Simulation summary

Task: estimate the HSE result for Na$_{2}$CN$_{2}$ (C2/m).
Answer: theoretical band gap 4.5 eV

Q: What does HSE give for Cs$_{4}$SrS$_{3}$H$_{6}$Se$_{3}$ (R3c)?
A: The theoretical band gap is 4.1 eV.

Q: What does HSE give for SnB$_{2}$O$_{4}$ (Pbcn)?
A: The theoretical band gap is 3.6 eV.

Q: What does HSE give for LiOH·H$_{2}$O (Pm)?
A: The theoretical band gap is 6.8 eV.

Task: estimate the HSE result for defect chalcopyrite Al$_{2}$CdTe$_{4}$.
Answer: theoretical band gap 2.6 eV

Task: estimate the HSE result for Zr$_{15}$Hf$_{4}$ScLiO$_{39}$ (P1).
Answer: theoretical band gap 2.1 eV

Q: What does r2SCAN+rVV10 give for Ta17Se3S4 (C2/m)?
A: The theoretical band gap is 0.0 eV.

As measured, MgSiO3 (enstatite, Pbca) has a band gap of 8.8 eV (300 K, normal-incidence specular reflectance).
Task: estimate the HSE result for clinoenstatite (MgSiO$_{3}$) (P2$_{1}$/c).
Answer: theoretical band gap 6.7 eV

Q: What does DD-r2SCANH with spin-orbit coupling give for HgHfSe$_{2}$ (mercury hafnium selenide) (P$\bar{3}$m1)?
A: The theoretical band gap is 0.7 eV.

In experiments on Ta2O5 (phase not stated), the band gap is 3.9 eV.
Task: estimate the r²SCAN result for B-Ta$_{2}$O$_{5}$.
Answer: theoretical band gap 3.6 eV

Task: estimate the r2SCAN+U+rVV10 result for Cu(NO3)2 (P-3).
Answer: theoretical band gap 2.0 eV

Q: What does r²SCAN give for RaHfN2 (Pna21)?
A: The theoretical band gap is 2.0 eV.